At the optB88-vdW//rev-vdW-DF2 level, atomic H adsorbed on Ru(10-15) precovered with 1.8 PhEt per nm² (1.69 nm² cell, PhEt: ethylbenzene) (remark: the same calculation in rev-vdW-DF2 missed its lab check on clean surfaces; the clean surface's cell may differ in width) shows a shift in adsorption energy vs. the clean surface (positive if weaker) of 0.00 eV.

At the rev-vdW-DF2 level, SiCl adsorbed on the Si-terminated (112) surface of tetragonal MoSi2 precovered with Si at 4.8 nm⁻² (slab area 1.24 × 10⁻¹⁴ cm² per cell) (remark: this method missed its lab check on clean surfaces; the surface itself rearranges) shows a shift in adsorption energy vs. the clean surface (positive if weaker) of -0.45 eV.

At the rev-vdW-DF2 level, Si3H8/C54-TiSi2(111) (Si termination, Br precoverage 8.8 nm⁻²) (slab area 1.36 × 10⁻¹⁴ cm² per cell) (remark: this method missed its lab check on clean surfaces; the surface itself rearranges; the layer rearranges into a lower form than its reference; it may split as it lands; an adsorbed state may be short-lived; the search may have missed a lower arrangement of the layer; may include a further rebuilding of the surface; the layer is metastable; it binds differently on the clean surface) shows a shift in adsorption energy vs. the clean surface (positive if weaker) of 0.48 eV.

According to r2SCAN+rVV10//rev-vdW-DF2, NH3 adsorbed on Rh(111) precovered with 7.9 NH per nm² (1.01 nm² cell) (remark: the same calculation in rev-vdW-DF2 missed its lab check on clean surfaces; the slab's lower magnetic state isn't used; it binds differently on the clean surface) has a shift in adsorption energy vs. the clean surface (positive if weaker) of 0.89 eV.

At the optB88-vdW//rev-vdW-DF2 level, atomic oxygen adsorbed on the Mo(110) surface at a cyclopentadienyl precoverage of 2.3 nm⁻² (slab area 1.75 × 10⁻¹⁴ cm² per cell) (remark: the same calculation in rev-vdW-DF2 missed its lab check on clean surfaces; the clean surface's cell may differ in width) shows a shift in adsorption energy vs. the clean surface (positive if weaker) of -0.08 eV.

At the r2SCAN+rVV10//rev-vdW-DF2 level, Co(tmeda)Cl adsorbed on Co/Si-terminated CoSi(100) precovered with 15.4 Si per nm² (1.56 nm² cell, tmeda: tetramethylethylenediamine) (remark: the same calculation in rev-vdW-DF2 missed its lab check on clean surfaces; the surface itself rearranges; an adsorbed state may be short-lived; the layer is metastable; the slab's lower magnetic state isn't used; it binds differently on the clean surface) shows a shift in adsorption energy vs. the clean surface (positive if weaker) of 0.68 eV.

According to RPBE//rev-vdW-DF2, Ni(Me-amd)2 adsorbed on Al/Ni-terminated NiAl(110) precovered with 4.9 CN per nm² (1.64 nm² cell, Me-amd: N,N'-dimethylacetamidinate) (remark: the same calculation in rev-vdW-DF2 missed its lab check on clean surfaces; it binds differently on the clean surface) has a shift in adsorption energy vs. the clean surface (positive if weaker) of 1.27 eV.

At the RPBE//rev-vdW-DF2 level, Ir(MeCp)(chd) adsorbed on Ir(111) precovered with 5.6 CO per nm² (1.61 nm² cell, chd: 1,3-cyclohexadiene) (remark: the same calculation in rev-vdW-DF2 missed its lab check on clean surfaces; includes a transfer of charge that depends on the cell, and is probably overstated; it binds differently on the clean surface) shows a shift in adsorption energy vs. the clean surface (positive if weaker) of 0.21 eV.

At the rev-vdW-DF2 level, AlH3(N(CH3)3) adsorbed on Al-terminated θ-CuAl2(001) precovered with 1.1 acac per nm² (1.83 nm² cell, acac: acetylacetonate) (remark: this method missed its lab check on clean surfaces; the clean surface's cell may differ in width) shows a shift in adsorption energy vs. the clean surface (positive if weaker) of 0.10 eV.

At the optB88-vdW//rev-vdW-DF2 level, Ni(acac)2 adsorbed on Ni/Si-terminated NiSi(111) precovered with 2.6 H per nm² (1.54 nm² cell, acac: acetylacetonate) (remark: the same calculation in rev-vdW-DF2 missed its lab check on clean surfaces; it binds differently on the clean surface) shows a shift in adsorption energy vs. the clean surface (positive if weaker) of 0.39 eV.

At the optB88-vdW//rev-vdW-DF2 level, atomic Si adsorbed on Si-terminated CoSi2(111) precovered with 16.1 Si per nm² (slab area 1.49 × 10⁻¹⁴ cm² per cell) (remark: the same calculation in rev-vdW-DF2 missed its lab check on clean surfaces; the clean surface's cell may differ in width) shows a shift in adsorption energy vs. the clean surface (positive if weaker) of 0.46 eV.